Relaxed structures from a DFT study of Ni on Si's site at the C core of the Lomer edge dislocation in SiC (F-43m)

They can include metastable forms and reference structures, such as a clean host or a free molecule. Learned potentials proposed many of the starting structures, and made any amorphous part.

The defect in the dipole's cell (C280NiSi279, charge -2), relaxed in r2SCAN:
560
Lattice="15.3561 -15.482 -1.5404 15.3562 15.482 1.5401 0 0 12.3218" pbc="T T T"
Si 15.293 -13.815 0.004
C 16.961 -12.723 0.003
C 13.907 -12.638 0.006
Si 15.749 -9.393 0.003
Si 18.828 -9.443 0.002
Si 12.743 -9.313 0.008
Si 9.733 -9.204 0
C 20.432 -8.356 0.001
C 14.282 -8.256 0.003
C 17.316 -8.303 0.002
C 8.191 -8.189 -0.001
C 11.275 -8.2 0.002
Si 6.649 -5.16 -0.001
Si 9.727 -5.159 0
Si 12.737 -5.069 0.002
Si 15.735 -4.987 0.002
Si 18.822 -4.952 0
Si 21.964 -4.887 -0.001
Si 25.116 -4.886 0
C 8.187 -4.174 0
C 5.177 -4.057 0
C 11.197 -4.055 0.001
C 14.166 -3.904 0.001
C 17.217 -3.861 0
C 20.337 -3.798 -0.002
C 26.744 -3.799 0.001
C 23.538 -3.703 -0.001
Si 7.035 -1.037 0
Si 9.337 -1.035 0
Si 4.169 -0.675 0.001
Si 12.2 -0.675 0.001
Si 1.107 -0.58 0.004
Si 15.25 -0.583 0
Si 18.345 -0.519 0
Si 28.691 -0.505 0.016
Si 21.504 -0.38 -0.015
Si 25.454 -0.385 0.014
Ni 24.995 1.98 1.429
C 15.058 -14.904 1.544
Si 14.069 -11.551 1.548
Si 17.12 -11.629 1.543
C 18.76 -10.561 1.542
C 15.668 -10.484 1.545
Si 8.19 -7.182 1.54
Si 11.275 -7.184 1.543
Si 14.291 -7.191 1.545
Si 17.327 -7.191 1.542
Si 20.436 -7.204 1.541
Si 23.543 -7.21 1.54
C 6.642 -6.173 1.54
C 9.736 -6.172 1.541
C 12.78 -6.113 1.543
C 15.791 -6.079 1.543
C 18.868 -6.078 1.541
C 21.988 -6.042 1.54
Si 8.187 -3.172 1.54
Si 5.248 -3.014 1.54
Si 11.126 -3.013 1.541
Si 14.043 -2.819 1.541
Si 17.098 -2.758 1.541
Si 20.253 -2.671 1.538
Si 26.816 -2.673 1.543
Si 23.536 -2.545 1.541
C 6.769 -2.047 1.54
C 9.603 -2.046 1.54
C 3.925 -1.758 1.541
C 12.447 -1.756 1.541
C 15.467 -1.67 1.54
C 18.559 -1.616 1.539
C 28.513 -1.612 1.548
C 21.762 -1.49 1.533
C 25.296 -1.512 1.545
Si 6.23 1.436 1.541
Si 10.145 1.436 1.54
Si 3.038 1.599 1.542
Si 13.334 1.599 1.54
Si 16.432 1.662 1.539
Si 19.474 1.754 1.539
Si 22.364 2.052 1.513
C 8.187 2.409 1.54
C 4.775 2.655 1.542
C 11.599 2.656 1.54
C 14.772 2.757 1.54
C 17.837 2.826 1.538
C 20.763 3.026 1.539
C 23.641 3.303 1.498
Si 6.622 5.942 1.541
Si 9.753 5.941 1.54
Si 12.905 6.036 1.54
Si 15.989 6.081 1.54
Si 19.004 6.154 1.538
Si 22.018 6.262 1.535
C 8.188 7.106 1.54
C 11.3 7.125 1.54
C 14.421 7.174 1.541
C 17.462 7.213 1.54
C 20.471 7.268 1.538
Si 18.996 10.409 1.54
Si 12.905 10.529 1.542
Si 15.996 10.492 1.542
C 14.512 11.621 1.544
C 17.565 11.575 1.541
C 12.7 -10.337 1.569
Si 27.588 1.792 1.574
C 26.438 3.181 1.592
Si 15.306 -13.818 3.083
C 16.966 -12.724 3.083
C 13.914 -12.647 3.085
Si 15.749 -9.392 3.085
Si 18.829 -9.443 3.082
Si 12.748 -9.301 3.097
Si 9.732 -9.196 3.087
C 20.433 -8.356 3.081
C 17.316 -8.303 3.083
C 8.188 -8.187 3.083
C 11.275 -8.195 3.09
C 14.286 -8.249 3.093
Si 6.649 -5.16 3.079
Si 9.727 -5.158 3.081
Si 12.738 -5.068 3.083
Si 15.736 -4.987 3.083
Si 18.823 -4.952 3.081
Si 21.965 -4.887 3.081
Si 25.116 -4.886 3.081
C 8.187 -4.173 3.08
C 5.177 -4.056 3.08
C 11.197 -4.055 3.081
C 14.167 -3.904 3.082
C 17.218 -3.861 3.082
C 20.339 -3.797 3.08
C 26.745 -3.8 3.083
C 23.538 -3.703 3.081
Si 7.037 -1.036 3.08
Si 9.338 -1.035 3.08
Si 4.172 -0.675 3.081
Si 12.203 -0.674 3.081
Si 1.115 -0.58 3.083
Si 15.255 -0.582 3.08
Si 18.359 -0.519 3.077
Si 28.713 -0.51 3.087
Si 21.544 -0.374 3.074
Si 25.504 -0.366 3.07
C 5.893 0.377 3.081
C 10.48 0.378 3.08
C 2.793 0.515 3.083
C 13.58 0.516 3.08
C 16.669 0.576 3.079
C 19.764 0.666 3.077
C 27.31 0.675 3.097
C 22.739 1.035 3.076
C 24.31 0.997 3.12
Si 8.188 3.578 3.081
Si 4.906 3.762 3.082
Si 11.471 3.762 3.08
Si 14.615 3.849 3.079
Si 17.672 3.912 3.077
Si 20.636 4.082 3.068
Si 26.498 4.136 3.105
Si 23.599 4.26 3.05
C 6.596 4.78 3.081
C 9.78 4.78 3.08
C 12.975 4.92 3.08
C 16.076 4.989 3.079
C 19.073 5.099 3.076
C 22.045 5.247 3.065
C 25.087 5.297 3.094
Si 11.295 8.276 3.081
Si 14.407 8.286 3.081
Si 17.447 8.282 3.079
Si 20.465 8.29 3.077
C 9.742 9.44 3.081
C 12.865 9.402 3.082
C 15.945 9.397 3.081
C 18.957 9.361 3.079
Si 14.623 12.726 3.084
Si 17.684 12.662 3.081
C 16.259 13.812 3.083
C 15.063 -14.905 4.624
Si 14.069 -11.562 4.625
Si 17.12 -11.63 4.623
C 18.758 -10.562 4.623
C 15.663 -10.487 4.624
C 12.676 -10.368 4.63
Si 8.187 -7.179 4.621
Si 11.274 -7.179 4.626
Si 14.292 -7.187 4.629
Si 17.327 -7.191 4.624
Si 20.435 -7.204 4.622
Si 23.543 -7.21 4.621
C 6.64 -6.172 4.62
C 9.734 -6.17 4.623
C 12.78 -6.111 4.625
C 15.792 -6.077 4.626
C 18.869 -6.078 4.622
C 21.988 -6.043 4.621
Si 8.187 -3.171 4.62
Si 5.249 -3.014 4.62
Si 11.127 -3.012 4.621
Si 14.045 -2.817 4.622
Si 17.101 -2.756 4.621
Si 20.26 -2.669 4.619
Si 26.825 -2.673 4.625
Si 23.547 -2.542 4.621
C 6.77 -2.046 4.62
C 9.603 -2.045 4.62
C 3.927 -1.758 4.622
C 12.448 -1.756 4.621
C 15.47 -1.669 4.62
C 18.565 -1.614 4.619
C 28.523 -1.614 4.626
C 21.776 -1.49 4.617
C 25.317 -1.501 4.625
Si 6.232 1.436 4.621
Si 10.144 1.436 4.621
Si 3.043 1.599 4.622
Si 13.332 1.598 4.62
Si 16.423 1.661 4.619
Si 19.447 1.753 4.616
Si 27.639 1.762 4.628
Si 22.266 2.078 4.598
Si 24.839 2.072 4.58
C 8.187 2.409 4.621
C 4.777 2.655 4.622
C 11.598 2.656 4.62
C 14.767 2.757 4.62
C 17.822 2.827 4.619
C 20.71 3.042 4.615
C 26.387 3.057 4.63
C 23.555 3.316 4.604
Si 6.622 5.942 4.621
Si 9.753 5.941 4.621
Si 12.905 6.036 4.62
Si 15.989 6.081 4.619
Si 19.004 6.154 4.615
Si 22.018 6.26 4.608
C 8.188 7.106 4.621
C 11.3 7.125 4.621
C 14.421 7.174 4.62
C 17.462 7.213 4.619
C 20.472 7.266 4.614
Si 18.996 10.409 4.619
Si 12.906 10.529 4.622
Si 15.996 10.492 4.621
C 14.513 11.621 4.623
C 17.565 11.575 4.621
C 22.734 1.064 6.148
Si 23.551 4.277 6.146
Si 15.307 -13.82 6.165
C 13.912 -12.651 6.167
C 16.965 -12.725 6.164
Si 15.745 -9.396 6.165
Si 18.827 -9.444 6.163
Si 12.734 -9.319 6.168
Si 9.728 -9.208 6.161
C 20.431 -8.357 6.162
C 14.275 -8.261 6.166
C 17.313 -8.305 6.163
C 8.187 -8.191 6.16
C 11.269 -8.202 6.163
Si 6.648 -5.159 6.16
Si 9.726 -5.155 6.161
Si 12.738 -5.064 6.163
Si 15.738 -4.984 6.163
Si 18.824 -4.951 6.161
Si 21.967 -4.887 6.161
Si 25.119 -4.887 6.162
C 8.186 -4.172 6.161
C 5.176 -4.056 6.161
C 11.197 -4.053 6.162
C 14.168 -3.901 6.162
C 17.22 -3.859 6.162
C 20.341 -3.796 6.16
C 26.749 -3.8 6.165
C 23.543 -3.702 6.161
Si 7.037 -1.037 6.161
Si 9.338 -1.035 6.161
Si 4.174 -0.676 6.162
Si 12.203 -0.675 6.161
Si 1.119 -0.582 6.163
Si 15.256 -0.583 6.161
Si 18.361 -0.519 6.159
Si 28.724 -0.516 6.165
Si 21.559 -0.371 6.153
Si 25.529 -0.37 6.156
C 5.894 0.377 6.162
C 10.48 0.378 6.161
C 2.795 0.515 6.163
C 13.58 0.517 6.16
C 16.668 0.576 6.16
C 19.765 0.67 6.158
C 27.323 0.673 6.17
C 24.365 1.068 6.159
Si 8.187 3.578 6.161
Si 4.905 3.762 6.162
Si 11.469 3.762 6.16
Si 14.611 3.849 6.16
Si 17.663 3.913 6.158
Si 20.616 4.092 6.153
Si 26.476 4.099 6.167
C 6.595 4.78 6.162
C 9.779 4.78 6.161
C 12.973 4.92 6.16
C 16.071 4.991 6.16
C 19.059 5.104 6.157
C 22.02 5.264 6.154
C 25.074 5.273 6.162
Si 11.295 8.276 6.161
Si 14.406 8.286 6.161
Si 17.446 8.282 6.159
Si 20.464 8.289 6.155
C 9.742 9.44 6.162
C 12.865 9.402 6.162
C 15.945 9.398 6.161
C 18.957 9.361 6.158
Si 14.628 12.724 6.163
Si 17.687 12.661 6.162
C 16.263 13.812 6.163
C 15.06 -14.906 7.706
Si 14.064 -11.564 7.709
Si 17.117 -11.631 7.705
C 18.756 -10.562 7.703
C 15.659 -10.489 7.705
C 12.671 -10.373 7.709
Si 8.187 -7.179 7.698
Si 11.274 -7.179 7.7
Si 14.29 -7.19 7.703
Si 17.326 -7.191 7.702
Si 20.435 -7.205 7.701
Si 23.543 -7.21 7.701
C 6.639 -6.172 7.699
C 9.734 -6.17 7.7
C 12.78 -6.111 7.701
C 15.79 -6.079 7.702
C 18.868 -6.079 7.701
C 21.988 -6.043 7.7
Si 8.187 -3.171 7.701
Si 5.249 -3.014 7.701
Si 11.126 -3.012 7.702
Si 14.045 -2.817 7.702
Si 17.101 -2.756 7.702
Si 20.259 -2.668 7.699
Si 26.825 -2.671 7.703
Si 23.543 -2.542 7.7
C 6.77 -2.046 7.701
C 9.603 -2.045 7.702
C 3.927 -1.758 7.702
C 12.448 -1.756 7.702
C 15.469 -1.669 7.701
C 18.565 -1.614 7.7
C 28.523 -1.613 7.707
C 21.775 -1.486 7.696
C 25.312 -1.487 7.702
Si 6.232 1.436 7.702
Si 10.143 1.436 7.701
Si 3.043 1.598 7.703
Si 13.33 1.598 7.701
Si 16.42 1.661 7.7
Si 19.442 1.755 7.698
Si 27.641 1.758 7.71
Si 22.26 2.08 7.688
Si 24.834 2.082 7.699
C 8.186 2.409 7.701
C 4.777 2.655 7.703
C 11.597 2.656 7.7
C 14.765 2.758 7.7
C 17.818 2.829 7.699
C 20.704 3.045 7.696
C 26.385 3.052 7.712
C 23.546 3.321 7.691
Si 6.621 5.942 7.702
Si 9.752 5.941 7.701
Si 12.903 6.036 7.701
Si 15.985 6.082 7.7
Si 18.996 6.159 7.698
Si 22.006 6.269 7.695
C 8.187 7.105 7.701
C 11.299 7.125 7.701
C 14.419 7.175 7.701
C 17.457 7.216 7.7
C 20.464 7.272 7.697
Si 18.997 10.408 7.7
Si 12.908 10.528 7.704
Si 15.997 10.491 7.702
C 14.515 11.62 7.704
C 17.566 11.574 7.702
Si 15.297 -13.819 9.248
C 13.903 -12.65 9.249
C 16.96 -12.725 9.245
Si 15.746 -9.394 9.244
Si 18.827 -9.444 9.243
Si 12.741 -9.31 9.243
Si 9.732 -9.197 9.235
C 20.431 -8.357 9.242
C 14.28 -8.255 9.24
C 17.314 -8.304 9.243
C 8.187 -8.187 9.236
C 11.274 -8.196 9.237
Si 6.649 -5.16 9.241
Si 9.727 -5.158 9.241
Si 12.737 -5.067 9.242
Si 15.736 -4.987 9.242
Si 18.822 -4.953 9.24
Si 21.965 -4.888 9.24
Si 25.118 -4.887 9.241
C 8.187 -4.173 9.241
C 5.177 -4.057 9.241
C 11.197 -4.054 9.242
C 14.167 -3.903 9.242
C 17.217 -3.861 9.241
C 20.338 -3.799 9.237
C 26.747 -3.799 9.242
C 23.54 -3.703 9.239
Si 7.037 -1.037 9.242
Si 9.337 -1.035 9.242
Si 4.173 -0.676 9.243
Si 12.202 -0.675 9.242
Si 1.117 -0.582 9.245
Si 15.254 -0.583 9.242
Si 18.358 -0.52 9.241
Si 28.72 -0.514 9.25
Si 21.554 -0.373 9.238
Si 25.526 -0.371 9.246
C 5.893 0.377 9.242
C 10.479 0.378 9.242
C 2.793 0.515 9.244
C 13.579 0.517 9.241
C 16.666 0.576 9.241
C 19.761 0.671 9.239
C 22.729 1.062 9.228
C 24.36 1.065 9.234
Si 8.186 3.578 9.242
Si 4.904 3.762 9.243
Si 11.468 3.762 9.241
Si 14.609 3.849 9.241
Si 17.659 3.915 9.24
Si 20.609 4.096 9.237
Si 23.545 4.279 9.235
C 6.594 4.78 9.242
C 9.778 4.78 9.241
C 12.972 4.92 9.241
C 16.068 4.992 9.24
C 19.054 5.107 9.238
C 22.015 5.267 9.236
C 25.07 5.273 9.241
Si 11.295 8.275 9.242
Si 14.407 8.286 9.242
Si 17.446 8.283 9.242
Si 20.462 8.291 9.239
C 9.743 9.439 9.242
C 12.866 9.401 9.243
C 15.944 9.398 9.243
C 18.955 9.362 9.241
Si 14.629 12.724 9.245
Si 17.687 12.66 9.242
C 16.264 13.811 9.244
C 27.318 0.674 9.253
Si 26.468 4.095 9.259
C 15.045 -14.904 10.788
Si 14.064 -11.556 10.787
Si 17.117 -11.63 10.785
C 18.758 -10.562 10.783
C 15.664 -10.485 10.785
C 12.686 -10.351 10.777
Si 8.189 -7.182 10.78
Si 11.275 -7.184 10.782
Si 14.29 -7.191 10.784
Si 17.326 -7.191 10.783
Si 20.435 -7.205 10.782
Si 23.542 -7.21 10.781
C 6.641 -6.173 10.781
C 9.735 -6.172 10.781
C 12.78 -6.113 10.782
C 15.79 -6.079 10.783
C 18.868 -6.078 10.781
C 21.987 -6.043 10.781
Si 8.187 -3.172 10.782
Si 5.248 -3.014 10.782
Si 11.126 -3.013 10.782
Si 14.043 -2.819 10.783
Si 17.098 -2.758 10.781
Si 20.254 -2.673 10.776
Si 26.821 -2.672 10.783
Si 23.536 -2.545 10.779
C 6.769 -2.047 10.782
C 9.602 -2.046 10.782
C 3.925 -1.758 10.783
C 12.447 -1.756 10.782
C 15.467 -1.67 10.782
C 18.56 -1.615 10.78
C 28.514 -1.608 10.792
C 21.764 -1.497 10.772
C 25.307 -1.503 10.775
Si 6.23 1.436 10.783
Si 10.143 1.436 10.782
Si 3.039 1.598 10.784
Si 13.329 1.599 10.781
Si 16.417 1.661 10.781
Si 19.435 1.755 10.78
Si 27.622 1.761 10.801
Si 22.239 2.081 10.767
Si 24.809 2.066 10.815
C 8.185 2.409 10.782
C 4.774 2.655 10.783
C 11.596 2.656 10.781
C 14.763 2.758 10.781
C 17.814 2.829 10.779
C 20.693 3.049 10.774
C 26.366 3.052 10.806
C 23.534 3.315 10.769
Si 6.621 5.942 10.782
Si 9.752 5.941 10.782
Si 12.904 6.036 10.782
Si 15.987 6.081 10.782
Si 19.001 6.155 10.783
Si 22.011 6.267 10.779
C 8.187 7.105 10.782
C 11.3 7.125 10.782
C 14.42 7.174 10.782
C 17.459 7.214 10.782
C 20.467 7.271 10.78
Si 18.996 10.409 10.782
Si 12.907 10.529 10.783
Si 15.996 10.493 10.784
C 14.512 11.622 10.787
C 17.565 11.575 10.783
C 5.891 0.377 12.323
C 10.479 0.378 12.322
C 2.788 0.515 12.324
C 13.577 0.517 12.321
C 16.661 0.576 12.32
C 19.743 0.666 12.318
C 27.273 0.685 12.346
C 22.665 1.032 12.274
C 24.218 0.963 12.266
Si 8.187 3.578 12.322
Si 4.904 3.762 12.323
Si 11.47 3.762 12.322
Si 14.613 3.849 12.322
Si 17.669 3.913 12.322
Si 20.631 4.084 12.326
Si 26.476 4.122 12.348
Si 23.577 4.276 12.308
C 6.595 4.78 12.323
C 9.779 4.78 12.322
C 12.974 4.92 12.322
C 16.074 4.99 12.322
C 19.068 5.1 12.322
C 22.031 5.26 12.318
C 25.08 5.297 12.309
Si 11.295 8.276 12.322
Si 14.406 8.286 12.323
Si 17.447 8.282 12.322
Si 20.464 8.29 12.321
C 9.742 9.44 12.322
C 12.864 9.402 12.323
C 15.945 9.398 12.324
C 18.956 9.362 12.322
Si 14.624 12.728 12.329
Si 17.684 12.662 12.324
C 16.26 13.812 12.325
